Calculated properties

compound & system & method & remark & result \\
\hline
dissociation of adsorbed N$_2$H$_4$ into 2 adsorbed NH$_2$ on Rh(111) at a Cp precoverage of 1.3 nm⁻² & A = 1.57 nm² & rev-vdW-DF2 & not checked against measurements & reaction energy at infinite separation of the adsorbed species -1.39 eV \\
clean Ge(001)-(2×1) apart from the reaction site & reaction F* + H* → HF(g) (recombinative desorption) at facing atoms of two dimer rows (Ge-F and Sn-H), surface supercell of 2.56 nm² & rev-vdW-DF2//r²SCAN+rVV10 & not checked against measurements & reaction energy with products at infinite separation 0.62 eV; ΔE(ads. products), pre-desorption reaction energy 0.39 eV; desorption energy of the gaseous product 0.24 eV \\
dissociation of CH$_3$Br* into CH$_3$* and Br* on the Si-terminated HfSi(210) surface (lattice parameters b < c < a) & - & r²SCAN+rVV10//rev-vdW-DF2 & not checked against measurements & reaction energy at infinite separation of the adsorbed species -1.33 eV \\
uncovered Ge(100)-p(2×2) with buckled surface dimers & reaction Ti(NMe2)4 → Ti(NMe2)3* + NMe2* (dissociative adsorption), surface supercell of 1.28 nm² & RPBE//r²SCAN+rVV10 & not checked against measurements & overall reaction energy, from the separated reactants to the product 0.33 eV; energy of reaction from isolated reactants to product, at the best site identified 0.49 eV \\
Ni(tmeda)Cl$_2$(ads) + AlI$_2$(ads) → Ni(tmeda)Cl(ads) + AlClI$_2$(ads) on NiAl(100) with Al termination & tmeda: tetramethylethylenediamine & optB88-vdW//rev-vdW-DF2 & this method puts whole depositions too far uphill; an adsorbate has partly split & reaction energy at infinite separation of the adsorbed species -0.20 eV \\
Si(111) capped by a monolayer of H, one on each topmost Si & etch step (*Si)SiF3 + F(g) → *Si• + SiF4(g) (F• breaking the last Si-Si back bond), cell area 1.15 nm² & HSE06-D3(BJ)//r²SCAN+rVV10 with a ωB97M-V cluster correction & not checked against measurements; its electronic state is in doubt & reaction energy from the separated reactants to the adsorbed products, before desorption -3.85 eV; product desorption energy 0.24 eV \\
reaction SiF$_3$N(CH$_3$)$_2$* → N(CH$_3$)$_2$* + SiF$_3$* on Si/Ti-terminated C54-TiSi$_2$(131) (axes a < b < c) & - & RPBE//rev-vdW-DF2 & not checked against measurements & reaction energy at infinite separation of the adsorbed species -0.73 eV \\
the reaction HfCp2(NH)Cl* → HfCp2Cl* + NH* on Hf/N-terminated HfN(100) & - & optB88-vdW//rev-vdW-DF2 & this method puts whole depositions too far uphill & reaction energy at infinite separation of the adsorbed species 1.00 eV \\
reaction CHCHCHCHCO* + O* → CCHCHCHCO* + OH* on the Pt(111) surface & - & optB88-vdW//rev-vdW-DF2 & not checked against measurements & reaction energy at infinite separation of the adsorbed species 0.01 eV \\
Si$_2$N$_2$O (amorphous, surface groups per nm²: 1.7 NH$_2$, 3.4 OH, 3.4 NH) & etch step (*NH)2(*O)Si(OH) + HF(g) + H2O(g) → (*NH)2SiF(OH) + *OH + H2O(g) (HF breaking the Si-O back bond, with H2O as the proton's relay), 1.18 nm² slab cell, reaction at the Si with starting bonds of 1.62 and 1.66 Å to O and 1.70 and 1.73 Å to N, of which the 1.66 Å one is cleaved & RPBE//r²SCAN+rVV10 & not checked against measurements; its edge-sharing tetrahedra may be unusually reactive; one patch of a glass that a learned potential made; one site of one small amorphous model; the surface is metastable, as it has a lower form & reaction energy from separated reactants to separated products -0.54 eV; reaction energy from separated reactants to adsorbed products -0.64 eV; desorption energy of the gas-phase product 0.10 eV \\
SiH$_2$Cl$_2$* → SiH$_2$Cl* + Cl* on Ni/Si-terminated NiSi(111) with 8.6 preadsorbed CO per nm² & A = 1.16 nm² & RPBE//rev-vdW-DF2 & not checked against measurements; the surface itself rearranges; the layer rearranges into a higher form than its reference, and a lower one may exist & reaction energy at infinite separation of the adsorbed species 0.23 eV \\
WO$_3$ glass & reaction W-O + H2S → W-SH + H-O of one molecule with one W-O bond, mean of representative bonds, n = 3 & r²SCAN on r²SCAN+rVV10 geometries & the same calculation in r2SCAN+rVV10 missed its lab check on reaction energies; a learned potential made the glass; its cells are open ones, with large voids; the search is unsure in glasses with a metal; at some sites the attacked bond doesn't fully break & ΔE$_{rxn}$ (vs. free molecule + empty glass, negative = favourable) 0.20 eV \\